β-Si$_3$N$_4$, hafnium-magnesium pair (Hf$_{Si}$–Mg$_{Si}$), net charge 0 e | r²SCAN (remark: such values missed their lab check) | initial-state ΔE$_B$(Si 2p), defective minus perfect crystal, for a single atom 4.4 Å from the defect centre (lower signed value of 2 site types there): -0.66 eV | initial-state Si 2p core-level shift (CLS, binding-energy scale) from pristine bulk for one atom in the shell 4.4 Å from the defect center, higher in value of the shell's 2 site classes: -0.06 eV | initial-state ΔBE(N 1s) vs. defect-free crystal (single atom at r = 4.5 Å from defect center): 0.78 eV
4H-SiC (P63mc), Al on Si's site next to Cl on C's site, 4H polytype, charge 0, on the Si site with 4 C at 1.89 to 1.90 Å and the C site with 4 Si at 1.88 to 1.90 Å | r²SCAN (remark: such values missed their lab check; the frozen core may make Si's shifts 10 to 20% too large) | Si 2p ΔBE (initial state, defective minus perfect crystal, 2-atom average at 2.8 Å from the defect center): 0.98 eV | initial-state ΔE$_B$(Si 2p), defective minus perfect crystal, for a single atom 3.2 Å from the defect centre (lower signed value of 2 site types there): -0.62 eV | initial-state Si 2p core-level shift (CLS, binding-energy scale) from pristine bulk for one atom in the shell 3.2 Å from the defect center, higher in value of the shell's 2 site classes: -0.13 eV | Si 2p ΔBE (initial state, defective minus perfect crystal, 3-atom average at 3.8 Å from the defect center): 0.00 eV